Computed values

Formula	Symmetry	Case	Functional	Remark	Result	measured
ordered W₀.₅Mo₀.₅S₀.₅Se₁.₅	Pmm2	neutral S-on-Se antisite defect (SSe) (site 2 of 3), 48-atom simulation cell	HSE06	-	calculated widest DOS gap near the Fermi level EF 1.540 eV; calculated occupied-unoccupied gap 1.540 eV	-
Ag2 Mg1 S4 Si1	I4̄2m	-	HSE06	-	calculated widest DOS gap near the Fermi level EF 2.623 eV; calculated occupied-unoccupied gap 2.623 eV	-
K2P3	Fmmm	As substituting for P (8-fold site), 8.33% As	PBEsol	doubtful	calculated widest DOS gap near the Fermi level EF 0.687 eV	-
V2Ti2O7	C2/m	Al substituting for Ti, 1 in 6	HSE06	-	calculated widest DOS gap near the Fermi level EF 1.465 eV; calculated occupied-unoccupied gap 0.233 eV; net magnetic moment of the simulation cell (spin only) 11 μ_B; largest single-site spin moment (m_max) 1.636 μ_B	-
Ba3 O9 W2	R3̄c	-	r2SCAN0	-	calculated widest DOS gap near the Fermi level EF 6.066 eV; calculated occupied-unoccupied gap 6.066 eV	-
ordered In₀.₇₅Al₀.₂₅N	Pc	substitutional P impurity at the N site (PN) (site 4 of 4), 1 out of 16	PBEsol	-	calculated widest DOS gap near the Fermi level EF 0.275 eV; calculated occupied-unoccupied gap 0.275 eV	-
Ge1 S4 Sr2	P2₁/m	substitutional Pb impurity at the Sr site (PbSr) (site 2 of 2), 1 out of 8	SCAN0	-	calculated widest DOS gap near the Fermi level EF 3.964 eV; calculated occupied-unoccupied gap 3.964 eV	-
Li2MgTiO4	I-4m2	neutral O vacancy (6-fold site), 40-atom cell	r2SCAN+D3(BJ)	-	calculated widest DOS gap near the Fermi level EF 2.100 eV; calculated occupied-unoccupied gap 0.000 eV	-
P2 Rb2 Se6 Zn1	P1̄	substitutional Cl impurity at the Se site (ClSe) (site 5 of 6), 1 out of 24	PBEsol	-	calculated widest DOS gap near the Fermi level EF 1.247 eV; calculated occupied-unoccupied gap 0.271 eV	-
Al2Ti2GeO9	C2/m	H substituting for O (site 3 of 7), 1 in 18	r2SCAN+D3(BJ)	doubtful	calculated widest DOS gap near the Fermi level EF 2.033 eV; calculated occupied-unoccupied gap 0.000 eV	-
KBi2NbO6	C2/c	-	r2SCANh	-	calculated widest DOS gap near the Fermi level EF 3.406 eV; calculated occupied-unoccupied gap 3.406 eV	-
Au1 Ca1 P1	P6₃/mmc	-	r2SCANh	-	calculated widest DOS gap near the Fermi level EF 0.225 eV; calculated occupied-unoccupied gap 0.225 eV	-
Ga8As3Sb5	Amm2	Te substituting for Sb (site 3 of 4), 1 in 10	r2SCAN+D3(BJ)	-	calculated widest DOS gap near the Fermi level EF 0.387 eV; calculated occupied-unoccupied gap 0.000 eV	-
ZrNbNO3	P21	neutral O vacancy (next to 2 Nb and 1 Zr), 24-atom cell	HSE06	-	calculated widest DOS gap near the Fermi level EF 2.140 eV; calculated occupied-unoccupied gap 0.982 eV	-
ilmenite NiTiO₃	R3̄	substitutional Cu impurity at the Ni site (CuNi), 25% Cu-doped	HSE06	not the ground state; doubtful: the run may have ended in a false, metastable or unconverged electronic or spin state	calculated widest DOS gap near the Fermi level EF 2.177 eV; calculated occupied-unoccupied gap 0.000 eV	-
Fe2 O5 Ti1	C2/c	-	HSE06	-	calculated widest DOS gap near the Fermi level EF 3.463 eV; calculated occupied-unoccupied gap 3.463 eV; largest single-site spin moment (m_max) 4.037 μ_B	Fe2 O5 Ti1 (Cmcm): band gap 2.1 eV